Computed values

BN (space group F-43m), Sc on B's site, charge 0, atom: B with 4 N at 1.53 to 1.57 Å, 5.1 Å from the defect by HSE06 ΔSCF on r²SCAN geometries (remark: such values missed their lab check, which had only other elements) → B 1s core-level shift relative to the perfect crystal -0.11 eV
alpha-quartz SiO₂ (space group No. 154), Mg_Si-B_Si associate, lowest-energy configuration for each charge state by HSE06 hybrid DFT (remark: energies and stresses disagree on it; not checked against measurements) → d(ET − EV)/dp, -1/-2 level -76 meV/GPa, d[EC − ε(-1/-2)]/dP 181 meV/GPa